formula	case	method	remark	O 1s binding energy shift in the initial-state approximation, relative to the O mean in the pristine film [eV]	change in the atom's initial-state O 1s binding energy on introducing the defect [eV]
amorphous InGaZnO4	O atom (bonded to 1 In, 2 Ga and 1 Zn; to 1 In and 2 Ga without the defect; 2.71 Å from the defect) at an O vacancy holding one H (charge -1; as H on metal; the missing O was bonded to 2 In and 2 Zn; nearest metals Zn at 1.6 Å, Zn at 2.2 Å, In at 2.3 Å, In at 2.6 Å and Zn at 3.1 Å)	DFT (r2SCAN)	not checked against measurements; a learned potential made the glass; it may ionize in a larger cell; metals trap two of the electrons, and in HSE06 such forms are almost never as stable as charge +1; includes a lasting rearrangement of the glass; without the cell's charged background, about 0.2 eV higher per unit of positive charge; with the core hole its sign may differ	0.21	0.47